Formula & System & Functional & Remark & Result \\
\hline
Si$_{36}$O$_{75}$H$_6$ model of amorphous SiO$_2$ with a 1:6 OH-to-Si ratio & reaction Si-OH + H2 → Si-H + H2O of one molecule with one Si-OH bond, at one 1.62 Å bond picked as typical, with the attacked Si bonded to 4 O, and the leaving O to 1 H and 1 Si at an angle of 116° to the bond, before the molecule comes & r²SCAN+rVV10 & the glass is a bond-switching model & net Bader charge of the silicon atom under attack 3.26 e; Bader effective charge of the departing O atom -1.44 e \\
organosilicate glass (SiCOH) with two methyl groups to three Si (modelled as Si27C18O45H54) & reaction Si-O + H2O → Si-OH + H-O of one molecule with one Si-O bond, at one 1.62 Å bond picked as typical, with the attacked Si bonded to 3 O and 1 C, and the leaving O to 2 Si at an angle of 150° to the bond, at the transition state & r²SCAN+rVV10 & the glass is a bond-switching model & net Bader charge of the silicon atom under attack 3.14 e; Bader effective charge of the departing O atom -1.53 e; q$_{Bader}$(O of the molecule) -1.40 e; Bader effective charge of the H atom that undergoes transfer 0.66 e \\
hydrogenated amorphous silicon carbon nitride (SiCN:H) with 21 at.% H (model composition Si$_{46}$N$_{32}$C$_{26}$H$_{28}$) & reaction Si-H + H2O → Si-OH + H2 of one molecule with one Si-H bond, at one 1.49 Å bond picked as typical, with the attacked Si bonded to 1 H, 1 N and 2 C, and the leaving H to 1 Si, at the transition state & r²SCAN+rVV10 & the glass is a bond-switching model & net Bader charge of the silicon atom under attack 2.82 e; Bader effective charge of the departing H atom -0.57 e; q$_{Bader}$(O of the molecule) -1.37 e; Bader effective charge of the H atom that undergoes transfer 0.51 e \\
hybrid organosilica glass (SiCOH) with CH$_2$ substituted for one in four bridging oxygens (simulation cell Si$_{32}$C$_{16}$O$_{48}$H$_{32}$) & reaction Si-C + NH3 → Si-NH2 + H-C of one molecule with one Si-C bond, in the TS for one 1.86 Å bond picked for low TS energy, with 2 O and 2 C on the attacked Si and 2 H and 2 Si on the leaving C, whose other bonds make 105°, 106° and 126° with the reacting bond & r²SCAN+rVV10 & the glass is a bond-switching model & net Bader charge of the silicon atom under attack 3.05 e; Bader effective charge of the departing C atom -1.19 e; q$_{Bader}$(N of the molecule) -1.56 e; Bader effective charge of the H atom that undergoes transfer 0.50 e \\
Si$_2$N$_2$O glass & reaction Si-O + HBr → Si-Br + H-O of one molecule with one Si-O bond, product, one typical site with d(Si–O) = 1.6 Å and ∠Si–O–Si = 145° before reaction, attacked Si bound to 3 O + 1 N, leaving O to 2 Si & r²SCAN+rVV10 & a learned potential made the glass; other bonds change too; the attacked bond doesn't fully break & net Bader charge of the silicon atom under attack 3.13 e; Bader effective charge of the departing O atom -1.52 e; q$_{Bader}$(Br of the molecule) -0.68 e; Bader effective charge of the H atom that undergoes transfer 0.66 e \\
hydrogenated amorphous silicon carbon nitride (SiCN:H) with 39 at.% H (model composition Si$_{36}$N$_{22}$C$_{28}$H$_{54}$) & reaction Si-CH3 + H2 → Si-H + CH4 of one molecule with one Si-CH3 bond, at one 1.88 Å bond picked as typical, with the attacked Si bonded to 4 C, and the leaving C to 3 H and 1 Si at angles of 107°, 113° and 115° to the bond, with the molecule beside it, before it reacts & r²SCAN+rVV10 & the glass is a bond-switching model & net Bader charge of the silicon atom under attack 2.78 e; Bader effective charge of the departing C atom -0.76 e; Bader charge of the molecule-derived attacking H -0.01 e; Bader effective charge of the H atom that undergoes transfer 0.01 e \\
hydrogenated amorphous silicon nitride (SiN:H) with 20% H (modelled as Si44N62H26) & reaction Si-N + H2 → Si-H + H-N of one molecule with one Si-N bond, at one 1.88 Å bond picked for a low transition state, with the attacked Si bonded to 4 N, and the leaving N to 3 Si at angles of 119° and 129° to the bond, with the molecule beside it, before it reacts & r²SCAN+rVV10 & the glass is a bond-switching model & net Bader charge of the silicon atom under attack 3.06 e; Bader effective charge of the departing N atom -2.29 e; Bader charge of the molecule-derived attacking H -0.04 e; Bader effective charge of the H atom that undergoes transfer 0.01 e \\
amorphous silicon nitride with excess silicon and 13 at.% incorporated H (SiN:H, simulated as Si$_{52}$N$_{56}$H$_{16}$) & reaction Si-H + HF → Si-F + H2 of one molecule with one Si-H bond, at one 1.47 Å bond picked as typical, with the attacked Si bonded to 1 H and 3 N, and the leaving H to 1 Si, in the product & r²SCAN+rVV10 & the glass is a bond-switching model & net Bader charge of the silicon atom under attack 3.17 e; q$_{Bader}$(F of the molecule) -0.87 e \\
amorphous silicon oxycarbide with 9% C and no H (modelled as Si42C10O64) & reaction Si-O + HF → Si-F + H-O of one molecule with one Si-O bond, at one 1.6 Å bond picked as typical, with the attacked Si bonded to 3 O and 1 C, and the leaving O to 2 Si at an angle of 131° to the bond, in the product & r²SCAN+rVV10 & the glass is a bond-switching model; the attacked bond doesn't fully break & net Bader charge of the silicon atom under attack 3.16 e; Bader effective charge of the departing O atom -1.51 e; q$_{Bader}$(F of the molecule) -0.87 e; Bader effective charge of the H atom that undergoes transfer 0.68 e \\
Si$_{22}$C$_{22}$O$_{33}$H$_{66}$ model of organosilicate glass (SiCOH) with a methyl-to-silicon ratio of 1 & reaction Si-O + HCl → Si-Cl + H-O of one molecule with one Si-O bond, at one 1.61 Å bond picked as typical, with the attacked Si bonded to 3 O and 1 C, and the leaving O to 2 Si at an angle of 149° to the bond, before the molecule comes & r²SCAN+rVV10 & the glass is a bond-switching model & net Bader charge of the silicon atom under attack 3.15 e; Bader effective charge of the departing O atom -1.65 e \\
a-SiOₓ (x = 1.5, Si$_{44}$O$_{66}$ model) & reaction Si-O + HF → Si-F + H-O of one molecule with one Si-O bond, at one 1.65 Å bond picked for a low transition state, with the attacked Si bonded to 3 O and 1 Si, and the leaving O to 2 Si at an angle of 136° to the bond, at the transition state & r²SCAN+rVV10 & the glass is a bond-switching model; the highest of 2 saddles & net Bader charge of the silicon atom under attack 2.20 e; Bader effective charge of the departing O atom -1.55 e; q$_{Bader}$(F of the molecule) -0.82 e; Bader effective charge of the H atom that undergoes transfer 0.69 e \\
amorphous SiOCN with 11% H (modelled as Si40O40N18C10H14) & reaction Si-O + H2O → Si-OH + H-O of one molecule with one Si-O bond, at one 1.65 Å bond picked for a low transition state, with the attacked Si bonded to 2 O and 2 N, and the leaving O to 2 Si at an angle of 134° to the bond, before the molecule comes & r²SCAN+rVV10 & the glass is a bond-switching model & net Bader charge of the silicon atom under attack 3.18 e; Bader effective charge of the departing O atom -1.63 e \\
SiO$_2$ glass & reaction Si-O + H2O → Si-OH + H-O of one molecule with one Si-O bond, at one 1.65 Å bond picked for a low product, with the attacked Si bonded to 4 O, and the leaving O to 2 Si at an angle of 157° to the bond, in the product & r²SCAN+rVV10 & a learned potential made the glass & net Bader charge of the silicon atom under attack 3.26 e; Bader effective charge of the departing O atom -1.50 e; q$_{Bader}$(O of the molecule) -1.47 e; Bader effective charge of the H atom that undergoes transfer 0.68 e \\
a-SiC:H with 42 at.% H (modeled as Si$_{40}$C$_{44}$H$_{60}$) & reaction Si-CH3 + H2 → Si-H + CH4 of one molecule with one Si-CH3 bond, at one 1.89 Å bond picked for a low transition state, with the attacked Si bonded to 3 C and 1 Si, and the leaving C to 3 H and 1 Si at angles of 107°, 107° and 119° to the bond, in the product & r²SCAN+rVV10 & the glass is a bond-switching model & net Bader charge of the silicon atom under attack 1.96 e; Bader charge of the molecule-derived attacking H -0.66 e \\
Zn$_2$SiO$_4$ glass & reaction Si-O + HF → Si-F + H-O of one molecule with one Si-O bond, at one 1.63 Å bond picked as typical, with the attacked Si bonded to 4 O, and the leaving O to 1 Si and 2 Zn at angles of 122° and 129° to the bond, at the transition state & r²SCAN+rVV10 & a learned potential made the glass; other bonds change too; a higher saddle may lie on the way & net Bader charge of the silicon atom under attack 3.23 e; Bader effective charge of the departing O atom -1.35 e; q$_{Bader}$(F of the molecule) -0.87 e; Bader effective charge of the H atom that undergoes transfer 0.61 e \\
fluorine-doped silicate glass (SiOF) with 7 at% F (Si$_{36}$F$_8$O$_{68}$ supercell) & reaction Si-O + NH3 → Si-NH2 + H-O of one molecule with one Si-O bond, TS structure for a 1.62 Å scissile bond chosen as representative, where the attacked silicon has 4 O ligands and the leaving oxygen binds 2 Si at 150° to the bond & r²SCAN+rVV10 & the glass is a bond-switching model & net Bader charge of the silicon atom under attack 3.23 e; Bader effective charge of the departing O atom -1.53 e; q$_{Bader}$(N of the molecule) -1.54 e; Bader effective charge of the H atom that undergoes transfer 0.57 e \\
phosphosilicate glass with one P to eight Si (modelled as Si32P4O74) & reaction Si-O + NH3 → Si-NH2 + H-O of one molecule with one Si-O bond, at one 1.61 Å bond picked as typical, with the attacked Si bonded to 4 O, and the leaving O to 2 Si at an angle of 156° to the bond, with the molecule beside it, before it reacts & r²SCAN+rVV10 & the glass is a bond-switching model & net Bader charge of the silicon atom under attack 3.28 e; Bader effective charge of the departing O atom -1.64 e; q$_{Bader}$(N of the molecule) -1.20 e; Bader effective charge of the H atom that undergoes transfer 0.41 e \\
MgSiO$_3$ glass & reaction Si-O + NH3 → Si-NH2 + H-O of one molecule with one Si-O bond, at one 1.61 Å bond picked as typical, with the attacked Si bonded to 4 O, and the leaving O to 1 Si and 3 Mg at angles of 82°, 99° and 113° to the bond, at the transition state & r²SCAN+rVV10 & a learned potential made the glass; other bonds change too; the attacked bond doesn't fully break & net Bader charge of the silicon atom under attack 3.20 e; Bader effective charge of the departing O atom -1.53 e; q$_{Bader}$(N of the molecule) -1.57 e; Bader effective charge of the H atom that undergoes transfer 0.56 e \\
amorphous Hf2Si2O5N2 & reaction Si-O + H2O → Si-OH + H-O of one molecule with one Si-O bond, at one 1.7 Å bond picked as typical, with the attacked Si bonded to 3 O and 1 N, and the leaving O to 2 Si and 1 Hf at angles of 121° and 127° to the bond, with the molecule beside it, before it reacts & r²SCAN+rVV10 & a learned potential made the glass; other bonds change too & net Bader charge of the silicon atom under attack 3.20 e; Bader effective charge of the departing O atom -1.63 e; q$_{Bader}$(O of the molecule) -1.38 e; Bader effective charge of the H atom that undergoes transfer 0.65 e \\
amorphous Al2SiO5 & reaction Si-O + NH3 → Si-NH2 + H-O of one molecule with one Si-O bond, at one 1.66 Å bond picked as typical, with the attacked Si bonded to 4 O, and the leaving O to 1 Si and 2 Al at angles of 106° and 116° to the bond, in the product & r²SCAN+rVV10 & a learned potential made the glass; other bonds change too; the attacked bond doesn't fully break & net Bader charge of the silicon atom under attack 3.22 e; Bader effective charge of the departing O atom -1.52 e; q$_{Bader}$(N of the molecule) -1.68 e; Bader effective charge of the H atom that undergoes transfer 0.67 e \\
borophosphosilicate glass (Si$_{28}$B$_6$P$_4$O$_{75}$, B:P:Si = 3:2:14) & reaction Si-O + HF → Si-F + H-O of one molecule with one Si-O bond, reactant state with the molecule at the site, one scissile bond of 1.63 Å picked for a low-energy TS, attacked Si centre bearing 4 O, departing O bearing 2 Si at 126° to the scissile bond & r²SCAN+rVV10 & the glass is a bond-switching model & net Bader charge of the silicon atom under attack 3.27 e; Bader effective charge of the departing O atom -1.62 e; q$_{Bader}$(F of the molecule) -0.79 e; Bader effective charge of the H atom that undergoes transfer 0.76 e \\
OSG network (SiCOH) of composition Si$_{30}$C$_{10}$O$_{55}$H$_{30}$ with a third as many CH3 groups as silicon atoms & reaction Si-O + H2O → Si-OH + H-O of one molecule with one Si-O bond, at the saddle point, for one site chosen for a low-lying TS (bond length 1.62 Å, attacked Si neighbors: 4 O, leaving O neighbors: 2 Si, Si–O–Si angle: 122°) & r²SCAN+rVV10 & the glass is a bond-switching model & net Bader charge of the silicon atom under attack 3.26 e; Bader effective charge of the departing O atom -1.56 e; q$_{Bader}$(O of the molecule) -1.38 e; Bader effective charge of the H atom that undergoes transfer 0.66 e \\
CaMgSi$_2$O$_6$ glass & reaction Si-O + H2O → Si-OH + H-O of one molecule with one Si-O bond, at one 1.62 Å bond picked as typical, with the attacked Si bonded to 4 O, and the leaving O to 1 Si and 2 Ca at angles of 94° and 108° to the bond, at the transition state & r²SCAN+rVV10 & a learned potential made the glass; other bonds change too; the highest of 2 saddles; a higher saddle may lie on the way & net Bader charge of the silicon atom under attack 3.20 e; Bader effective charge of the departing O atom -1.52 e; q$_{Bader}$(O of the molecule) -1.32 e; Bader effective charge of the H atom that undergoes transfer 0.64 e \\
Si$_{28}$B$_{24}$N$_{54}$C$_8$H$_{10}$ model of amorphous SiBCN with 8 at.% hydrogen & reaction Si-C + NH3 → Si-NH2 + H-C of one molecule with one Si-C bond, unreacted molecule next to one representative bond, d(Si–C) = 1.81 Å, attacked Si bound to 2 N + 2 C, leaving C to 2 B + 2 Si, angles to the bond at C = 81°, 104°, 132° & r²SCAN+rVV10 & the glass is a bond-switching model & net Bader charge of the silicon atom under attack 2.94 e; Bader effective charge of the departing C atom -2.72 e; q$_{Bader}$(N of the molecule) -1.22 e; Bader effective charge of the H atom that undergoes transfer 0.43 e \\